Task: estimate the PET-OMAD-S (machine-learned potential) result for SnGeSi$_{4}$ (P3m1).
Answer: G$_{VRH}$ 38.67 GPa, Hill-averaged Young's modulus 98.49 GPa, elastic stiffness c11 130.8 GPa, elastic stiffness c12 44.73 GPa, elastic stiffness c13 39.88 GPa and elastic stiffness c33 141.0 GPa

Task: estimate the PBEsol+SOC result for TiCoNiAl (Pmmm).
Answer: electronic DOS in a window of about ±0.2 eV centered on the Fermi energy 0.789 states/eV per atom

Task: estimate the PBEsol+D3(BJ) result for LiKF$_{2}$ (C2/m) (remark: doubtful: the cell and its end members may not have kept one structure).
Answer: mixing enthalpy with respect to Fm-3m KF and Fm-3m LiF 114.0 meV atom⁻¹

Task: estimate the rMS-RPBEl result for Zn$_{2}$Pd$_{4}$La (I4/mmm).
Answer: electronic DOS in a window of about ±0.2 eV centered on the Fermi energy 0.398 states/eV per atom

Q: What does MACE-MPA-0+D3(BJ) (machine-learned potential) give for NaCs$_{2}$SbSe$_{4}$ (I-42m)?
A: The lowest zone-centre optic mode frequency (negative when imaginary) is 32.84 1/cm.

Q: What does SevenNet-0 (machine-learned potential) give for AlKSe$_{2}$O$_{8}$ (C2/m)?
A: The B$_{0}$ is 33 GPa.

Task: estimate the HSE06 result for WMo$_{3}$O$_{12}$ (Cm) (pressure: 2 GPa).
Answer: computed band gap 2.35 eV

Task: estimate the HSE06+BSE result for Mg$_{4}$Si$_{3}$GeN$_{8}$ (P1) (+2.4% uniaxial deformation along [010]).
Answer: n at 589 nm including e–h interaction 2.210

Q: What does r²SCAN+D3(BJ) give for Mo$_{2}$Ti$_{2}$S$_{5}$Se$_{3}$ (P3m1)?
A: The mean atomic volume is 19.5 Å³/atom.

Task: estimate the SevenNet-0+D3(BJ) (machine-learned potential) result for CAl$_{4}$Cl$_{6}$O (R3m).
Answer: mean atomic volume 25.4 Å³/atom

Task: estimate the SevenNet-l3i5 (machine-learned potential) result for LaGaOS2 (Pca21).
Answer: G$_{VRH}$ 31.34 GPa, Hill-averaged Young's modulus 79.95 GPa, Poisson's ratio (Voigt–Reuss–Hill average) 0.275, polycrystalline longitudinal sound velocity 4.660 km/s, S-wave velocity of the polycrystalline material 2.595 km/s and θ$_{D}$^el 313.8 K

Task: estimate the HSE06 result for SnCdK$_{2}$S$_{3}$Se (Cm).
Answer: computed band gap 2.29 eV

Task: estimate the HISS result for Cu3Au-type PbPt$_{3}$ (remark: without LO-TO splitting).
Answer: top zone-centre optical mode 161 1/cm

Task: estimate the PBEsol result for PtMgLiSb (F-43m) (remark: without LO-TO splitting).
Answer: top zone-centre optical mode 323 1/cm

Q: What does rVV10 give for BiBr3 (C2/m) (+1% biaxial strain in the (001) plane) (remark: without LO-TO splitting)?
A: The top zone-centre optical mode is 156 1/cm.

Task: estimate the OFR2 result for In$_{3}$ZnSr$_{2}$ (Cm).
Answer: electronic DOS in a window of about ±0.2 eV centered on the Fermi energy 0.349 states/eV per atom

Q: What does r²SCAN+D4 give for In2Al2PAs3 (P-4m2) (-1% biaxial strain in the (110) plane)?
A: The computed min. direct gap is 1.437 eV.

Q: What does TASK give for Ga$_{3}$InAsSb$_{3}$ (Cm) (pressure: 6 GPa)?
A: The electronic DOS in a window of about ±0.2 eV centered on the Fermi energy is 0.304 states/eV per atom.

Q: What does r²SCAN+rVV10 give for Sn$_{2}$AgHf (P4/mmm) (remark: doubtful: it includes the strain energy of another functional's geometry)?
A: The heat of formation is -0.10 eV per atom.

Task: estimate the MACE-MPA-0 (machine-learned potential) result for NiRuMo$_{6}$ (Pm-3).
Answer: heat of formation 0.04 eV per atom

Q: What does BEEF-vdW give for BaK$_{2}$O$_{2}$ (P-3m1)?
A: The heat of formation is -1.69 eV per atom.

Task: estimate the LDA+U result for PtMnH$_{6}$ (R-3).
Answer: computed band gap 1.54 eV

Q: What does PET-OMat-S (machine-learned potential) give for AlGa$_{5}$P$_{4}$As$_{2}$ (P3m1) (uniaxially strained by +2% along [11-20], zero transverse strain)?
A: The lowest zone-centre optic mode frequency (negative when imaginary) is 40.43 1/cm.

Task: estimate the revM06 result for AlGa$_{2}$InP$_{4}$ (P-4m2) (biaxial ε$_{∥}$ = +0.5%, (001) plane).
Answer: computed min. direct gap 3.373 eV